Computed values

tungsten vacancy in amorphous W64B20N16, averaged over sites / r²SCAN (remark: not checked against measurements; a learned potential made the glass; sites were chosen for an easy hop of the host's atom) / activation barrier for an adjacent W atom to fill the vacancy 0.88 eV